crystal; system; method; remark; result
α-cristobalite SiO2(101) with a single-silanol density of 4.9 nm⁻²; "reaction O-Si(OEt)3* + NH2 → O-Si(OEt)2(OCHMe)* + NH3 (hydrogen abstraction by a radical; following O-H* + Si(OEt)4 → O-Si(OEt)3* + EtOH; the grafted Si is bonded to one O of the surface), calculated in a cell of 1.63 square nanometers"; r2SCAN+rVV10; -; "N-H distance at the transition state (a bond that the reaction forms) 1.39 Å; C-H distance at the transition state (a bond that the reaction breaks) 1.24 Å; lower bound on the transition state's imaginary frequency 1006 cm-1"
clean ZrN(100) surface; "etch step *NH + HF(g) → F (on 1 Zr) + *NH-H (HF splitting its H-F bond; once the site has reacted with 1 HF), simulation cell with a 1.36 nm² cross-section parallel to the surface"; r2SCAN+rVV10; -; "N-H distance at the transition state (a bond that the reaction forms) 1.74 Å; F-H distance at the transition state (a bond that the reaction breaks) 0.99 Å; lower bound on the transition state's imaginary frequency 192 cm-1"
amorphous Si3N4 surface with 4.3 F/nm² and 4.3 NH/nm²; etch step (*N)3SiF + H(g) → (*N)2SiF• + *NH (H• breaking the Si-N back bond, from the N side), Si site with starting neighbours F 1.58 Å, N 1.73 Å, N 1.77 Å, N 1.80 Å, the 1.73 Å bond being cleaved, cell area 1.16 nm²; r2SCAN+rVV10; "one patch of a glass that a learned potential made; one site of one small amorphous model; the saddle covers only a later part of the step; the surface is metastable, as it has a lower form"; "N-H distance at the transition state (a bond that the reaction forms) 1.02 Å; Si-N distance at the transition state (a bond that the reaction breaks) 2.83 Å"